Calculated properties

With LAK on r2SCAN geometries, we obtain for a Ga atom (bonded to 4 O; 3.71 Å from the defect) at an O vacancy holding two H (charge +2; as one H on metal and a hydroxyl; the missing O was bonded to 2 In, 1 Ga and 1 Zn; nearest metals Ga at 2.0 Å, In at 2.2 Å, Zn at 2.5 Å, In at 2.5 Å and Zn at 3.2 Å) in InGaZnO₄ in the amorphous phase (remark: such values missed their lab check; a learned potential made the glass) a quadrupole coupling C_Q of ⁷¹Ga of -20.5 MHz.